V_O + F near the interface of a-Al2O3 on a-InGaZnO4, d_int = 1.5 Å (in a-InGaZnO4, from interface #1) by HSE06 hybrid DFT (remark: one site in one model; the carrier is trapped on other atoms nearby; not checked against measurements) -> detachment energy of fluorine as a free atom, with the charge state staying at +1 5.74 eV
missing O atom with F added, near the boundary of amorphous SiO2 on amorphous InGaZnO4 (model 2), d_int = 2.1 Å (in a-InGaZnO4, from interface #2) by HISS (remark: one site in one model; a lower structure may be missing; not checked against measurements) -> energy required to remove the F atom to a free atom, with the Fermi level at the VBM of amorphous InGaZnO4 1.50 eV, energy gain on capture of a free F atom (positive if bound), Fermi level at the centre of the a-InGaZnO4 gap 3.28 eV, binding energy of F relative to a free F atom (positive if bound), Fermi level at the CBM of amorphous InGaZnO4 5.06 eV
a Si dangling bond (backed by three O) with added F near the interface of SiO2 on Si(001) (model 4), 3.3 Å into the amorphous SiO2 from interface 1 by r2SCAN meta-GGA (remark: one site in one model; its depth differs with its charge; the site was built around H, so may be tight; a lower structure may be missing; not checked against measurements) -> binding energy referenced to a single F atom in vacuum (p-type limit with EF at the Si VBM, positive for exothermic binding) 6.58 eV, binding energy relative to an isolated F atom with the Fermi level at Si midgap (positive = bound) 6.96 eV
F added to a threefold-coordinated C atom (bonded to three Si) near the interface of SiO2 with the polar surfaces of 4H-SiC, 1.0 Å from the SiO2/4H-SiC(000-1) C-face interface (interface 2), on the 4H-SiC side by r2SCAN meta-GGA (remark: one site in one model; the site was built around H, so may be tight; a lower structure may be missing; not checked against measurements) -> detachment energy of fluorine as a free atom, with the charge state staying at 0 3.85 eV, binding energy of F relative to the gas-phase atom (Fermi energy at the valence-band maximum of 4H-SiC, positive if favourable) 3.85 eV, energy gain on capture of a neutral F atom from vacuum (Fermi level at the centre of the 4H-SiC gap, positive if exothermic) 3.85 eV, Eb vs. free F atom (EF = Ec of 4H-SiC, > 0 if bound) 2.62 eV
V_O + F near the interface of a-HfO2 on a-InGaZn4O7, d_int = 0.9 Å (in a-InGaZn4O7, from interface #2) by HISS (remark: one site in one model; not checked against measurements) -> detachment energy of fluorine as a free atom, with the charge state staying at +1 5.96 eV, binding energy of F relative to a free F atom (positive if bound), Fermi level at the CBM of amorphous InGaZn4O7 4.77 eV